r2SCAN+rVV10 gives the reaction O-H* + Ru(tmm)(CO)3 → O-Ru(CO)3(tmm·H)* (Ru(tmm)(CO)3 = tricarbonyl(trimethylenemethane)ruthenium) at a full inhibitor layer of pivalic acid (bound by tBuCOOH + OH* → C5H9O2* + H2O; 0.7 per nm²) on methylated a-SiO₂ (SiOCH model) with 2.8 Si-CH₃ and 1.4 OH per nm² (1.45 nm² supercell) (remark: one patch of a glass that a learned potential made; the slab may have a lower form) a H–C distance of the forming or breaking bond in the activated complex of 1.94 Å, a Ru–O distance of the forming or breaking bond in the activated complex of 2.73 Å, an O–H distance of the forming or breaking bond in the activated complex of 0.98 Å and a Ru–C distance of the forming or breaking bond in the activated complex of 3.14 Å. HSE06 ΔSCF on r2SCAN+rVV10 geometries gives a surface O atom (bonded to Zn and Ga, and to Ta of the adsorbate; 0.2 Å below the adsorbate-free surface's top heavy atom) beside reacted Ta(NMe2)5 (turned into C10H31N5Ta (with H from the slab, on Ga and O)) on amorphous InGaZnO₄ surface with OH at an areal density of 6.9 nm⁻² (surface concentration Γ = 0.86 nm⁻²) (remark: its lab check passed, but had no case like this; one small patch, and a learned potential made the glass; the surface is metastable, as it has a lower form; other products may be lower) a binding energy E_b of the oxygen 1s level with respect to the vacuum level of the surface without adsorbates (calibrated to one measured line) of 534.86 eV and an O 1s binding energy shift relative to the substrate peak of 0.32 eV. r2SCAN+rVV10 predicts that the reaction SiH3Cl(g) → SiH3* + Cl* (dissociative adsorption) at the two atoms of one dimer (bare Si and bare Si) on Cl-terminated Si(001)-2×1 (except at the reaction site) (2.36 nm² supercell) (remark: not checked against measurements) has an E_ads before reaction (negative = bound) of -0.68 eV and a relative energy of the product (non-interacting reactants taken as zero) of -2.42 eV. ωB97X-D3(BJ) gives gaseous Sn(OtBu)⁻ (triplet, anion of: (tert-butoxo)tin) a zero point energy (ZPE) of 3.387 eV. HISS gives an N vacancy in the near-interface region of Si₃N₄ on polar-face Al₀.₂₅Ga₀.₇₅N (0.8 Å inside Al₀.₂₅Ga₀.₇₅N from its N-polar (000-1) interface with Si₃N₄ (interface 2), bonded to 3 Ga and 1 Si) (remark: one site in one model; one charge is only metastable; the same calculation in HSE06 missed its lab check) a -1/-2 CTL relative to the Al₀.₂₅Ga₀.₇₅N VBM of 4.61 eV. r2SCAN predicts that the point defect As_O in monoclinic HfO₂ (O site type: 3 × Hf at mean 2.08 Å, spin polarization 0 μB at q = +3 and 1 μB at q = +2, metastable minimum used for q = +3) (remark: it has rearranged away from the named sites; one charge is never the lowest (negative U); the host also self-traps holes; such energies were too low in their lab check) has a classical (Franck-Condon) emission energy for radiative hole capture at charge +2 of 0.51 eV and a vertical valence-band-to-defect transition energy, initial charge +3 of 3.52 eV. LAK on r2SCAN geometries gives an O atom (of a hydroxyl; neighbours In at 2.16 Å (which has 5 O), In at 2.43 Å (6 O), In at 2.44 Å (6 O); H at 0.978 Å; 0.98 Å from the defect) at interstitial H (charge -1; as a hydroxyl; nearest metals In at 2.7 Å, In at 2.7 Å, In at 2.8 Å, In at 3.0 Å and In at 3.1 Å) in amorphous In2O3 (remark: such values missed their lab check; a learned potential made the glass; it may ionize in a larger cell; metals trap two of the electrons, and in HSE06 such forms are almost never as stable as charge +1) a ¹⁷O NMR quadrupolar coupling parameter C_Q of -6.40 MHz and a quadrupolar asymmetry of 0.50. r2SCAN + spin-orbit coupling + Boltzmann transport predicts that hexagonal NbB₂ (remark: the same calculation in r2SCAN missed its lab check) has a ρ_ph along the a axis at 373 K of 13.5 micro-ohm cm, an electrical resistivity due to phonon scattering at 373 K, current along c of 13.2 micro-ohm cm and a directionally averaged electron-phonon resistivity at 373 K of 13.4 micro-ohm cm. ωB97M-V//PBE0-D3(BJ) gives the gas-phase reaction GeMe2(OMe)2 → GeMe2(OMe) + OMe (remark: not checked against measurements) a bond dissociation enthalpy (BDE) at 298 K of 388.1 kJ/mol, a Δ_rG (298 K, 1 bar) of 334 kJ/mol, a Δ_rG (500 K, 1 bar) of 296 kJ/mol and a Δ_rG (700 K, 1 bar) of 258 kJ/mol. r2SCAN+rVV10 gives Ca/Hf co-substituted wurtzite AlN with cation-site fractions of 8.33% Ca and 8.33% Hf ((0001) film, -3% biaxial strain, one Al₄₀Ca₄Hf₄N₄₈ SQS) an average effective coordination number of Al of 3.9, an average bond length of Al of 1.876 Å, an average effective coordination number of Ca of 4.0, an average bond length of Ca of 2.220 Å, an average effective coordination number of Hf of 4.1 and an average bond length of Hf of 2.030 Å. r2SCAN-D4//ωB97X-D3(BJ) gives the gas-phase silylation SnCl4 + SiHCl3 → Sn(SiCl3)Cl3 + HCl (remark: not checked against measurements) a ΔH‡ (298 K, singlet path, vs. separated reactants) of 191.7 kJ/mol. B2GP-PLYP-D3(BJ)//ωB97X-D3(BJ) gives the electron-attachment-induced fragmentation of vapor-phase ScOCl into ScCl⁻ and neutral O (remark: not checked against measurements) a thermochemical onset at 0 K of 6.05 eV. PBEsol predicts that wurtzite GaN containing 8.33 at.% lanthanum relative to total cations ((0001) film, +2% biaxial strain, one Ga₄₄La₄N₄₈ SQS, single-domain) (remark: not checked against measurements) has an elastic constant C11 of 262 GPa, an elastic constant C12 of 99 GPa, an elastic constant C13 of 90 GPa, an elastic constant C33 of 291 GPa and an elastic constant C44 of 79 GPa. r2SCAN+rVV10 gives Ir/Ru(0001) (single adatom) (without surface reaction) (remark: this method missed its lab check) a single-atom adsorption strength relative to the gas-phase atom (higher = more strongly bound) of 6.13 eV. rev-vdW-DF2//r2SCAN+rVV10 gives the reaction AlCl3(g) → AlCl2* + Cl* (dissociative adsorption; AlCl2 goes to the N atom and Cl to the Ga atom) at two top atoms that surface each other across a trough (bare Ga and bare N) on clean GaN(10-10) (1.32 nm² cell) (remark: not checked against measurements) a reactant adsorption energy (negative if bound) of -3.05 eV and an energy change on going from the separated reactants to the product of -2.95 eV. PBE0-D3(BJ) gives gaseous AlHBr2 a permanent electric dipole moment of 0.86 D, an energy of the highest-lying occupied molecular orbital of -8.63 eV, a calculated E_LUMO − E_HOMO of 6.99 eV, an E_ZPE of 23.9 kJ/mol, a S°(298 K) of 311 J/(mol K) and a harmonic wavenumber of the most intense infrared absorption of 631 cm-1.